| crystal | symmetry | theory | result |
|---|---|---|---|
| La6Ir2TeSe3 | C2/m | r2SCAN+rVV10 | stiffness coefficient c11 130 GPa; stiffness coefficient c12 37.0 GPa; stiffness coefficient c13 48.4 GPa; stiffness coefficient c22 104 GPa; stiffness coefficient c23 51.7 GPa; stiffness coefficient c33 95.6 GPa |
| ScPt6Zn | P4/mmm | r2SCAN | stiffness coefficient c11 314 GPa; stiffness coefficient c12 180 GPa; stiffness coefficient c13 185 GPa; stiffness coefficient c33 312 GPa; stiffness coefficient c44 114 GPa; stiffness coefficient c66 107 GPa |
| LaFeAs2 | Pmma | r2SCAN | stiffness coefficient c44 39.1 GPa; stiffness coefficient c55 52.7 GPa; stiffness coefficient c66 43.6 GPa |
| Li2CdPb | Fm-3m | r2SCAN | stiffness coefficient c11 40.8 GPa; stiffness coefficient c12 33.9 GPa; stiffness coefficient c44 34.8 GPa |
| Sc4FeSb | C2/c | r2SCAN | stiffness coefficient c44 36.9 GPa; stiffness coefficient c55 28.0 GPa; stiffness coefficient c66 12.3 GPa; stiffness coefficient c15 20.0 GPa; stiffness coefficient c25 -2.0 GPa; stiffness coefficient c35 -8.4 GPa |
| NaClO4·2H2O | P-1 | r2SCAN+rVV10 | stiffness coefficient c24 0.4 GPa; stiffness coefficient c25 -2.6 GPa; stiffness coefficient c26 0.5 GPa; stiffness coefficient c34 2.9 GPa; stiffness coefficient c35 0.4 GPa; stiffness coefficient c36 -0.4 GPa |
| YbOsB2 | Pnma | r2SCAN | stiffness coefficient c44 170 GPa; stiffness coefficient c55 151 GPa; stiffness coefficient c66 127 GPa |
| B2 MgAu | - | r2SCAN | stiffness coefficient c11 112 GPa; stiffness coefficient c12 82.6 GPa; stiffness coefficient c44 56.6 GPa |
| YAg(SO4)2 | P21/m | r2SCAN | stiffness coefficient c46 6.6 GPa |
| La3PN | P21/m | r2SCAN+rVV10 | stiffness coefficient c11 72.6 GPa; stiffness coefficient c12 25.1 GPa; stiffness coefficient c13 26.5 GPa; stiffness coefficient c22 71.9 GPa; stiffness coefficient c23 27.2 GPa; stiffness coefficient c33 67.0 GPa |
| ScHf2Ni4Si4 | Immm | r2SCAN | stiffness coefficient c11 321 GPa; stiffness coefficient c12 112 GPa; stiffness coefficient c13 101 GPa; stiffness coefficient c22 296 GPa; stiffness coefficient c23 86.8 GPa; stiffness coefficient c33 351 GPa |
| CaNb2F12 | C2 | r2SCAN+rVV10 | stiffness coefficient c44 8.3 GPa; stiffness coefficient c55 15.6 GPa; stiffness coefficient c66 10.0 GPa; stiffness coefficient c15 4.2 GPa; stiffness coefficient c25 -4.1 GPa; stiffness coefficient c35 0.5 GPa |
| TlBa2LaCu2O7 | Pmm2 | r2SCAN | stiffness coefficient c11 201 GPa; stiffness coefficient c12 69.5 GPa; stiffness coefficient c13 92.7 GPa; stiffness coefficient c22 157 GPa; stiffness coefficient c23 65.5 GPa; stiffness coefficient c33 188 GPa |
| SrIr3Si7 | R-3c | r2SCAN | stiffness coefficient c11 309 GPa; stiffness coefficient c12 107 GPa; stiffness coefficient c13 95.2 GPa; stiffness coefficient c33 322 GPa; stiffness coefficient c44 99.7 GPa; stiffness coefficient c14 -7.8 GPa |
| V6CoAu | Pm-3 | r2SCAN | stiffness coefficient c11 352 GPa; stiffness coefficient c12 88.1 GPa; stiffness coefficient c44 76.8 GPa |
| LaRhBN | P4/nmm | r2SCAN | stiffness coefficient c11 237 GPa; stiffness coefficient c12 136 GPa; stiffness coefficient c13 130 GPa; stiffness coefficient c33 308 GPa; stiffness coefficient c44 68.3 GPa; stiffness coefficient c66 112 GPa |
| MgHf2Sn | P4/mmm | r2SCAN | stiffness coefficient c11 145 GPa; stiffness coefficient c12 80.7 GPa; stiffness coefficient c13 71.0 GPa; stiffness coefficient c33 142 GPa; stiffness coefficient c44 81.5 GPa; stiffness coefficient c66 67.8 GPa |
| Mn2Zn5Ga | Pbam | r2SCAN | stiffness coefficient c11 162 GPa; stiffness coefficient c12 45.3 GPa; stiffness coefficient c13 59.6 GPa; stiffness coefficient c22 192 GPa; stiffness coefficient c23 60.0 GPa; stiffness coefficient c33 152 GPa |
| Ba3Sr5 | Cmmm | r2SCAN | stiffness coefficient c11 12.5 GPa; stiffness coefficient c12 9.0 GPa; stiffness coefficient c13 9.7 GPa; stiffness coefficient c22 13.1 GPa; stiffness coefficient c23 9.8 GPa; stiffness coefficient c33 11.7 GPa |
| ErPd2Si2 | I4/mmm | r2SCAN | stiffness coefficient c11 212 GPa; stiffness coefficient c12 80.5 GPa; stiffness coefficient c13 127 GPa; stiffness coefficient c33 235 GPa; stiffness coefficient c44 68.8 GPa; stiffness coefficient c66 46.4 GPa |
| Y3ScPd12 | P4/mmm | r2SCAN | stiffness coefficient c11 196 GPa; stiffness coefficient c12 117 GPa; stiffness coefficient c13 113 GPa; stiffness coefficient c33 198 GPa; stiffness coefficient c44 74.1 GPa; stiffness coefficient c66 73.6 GPa |
| Zr5Te | C2/m | r2SCAN | stiffness coefficient c44 43.0 GPa; stiffness coefficient c55 38.0 GPa; stiffness coefficient c66 53.4 GPa; stiffness coefficient c15 -17.8 GPa; stiffness coefficient c25 13.2 GPa; stiffness coefficient c35 7.8 GPa |
| YTiNbO6 | P21/c | r2SCAN | stiffness coefficient c46 -0.9 GPa |
| NaBeB3O6 | Pna21 | r2SCAN | stiffness coefficient c44 16.9 GPa; stiffness coefficient c55 45.7 GPa; stiffness coefficient c66 19.7 GPa |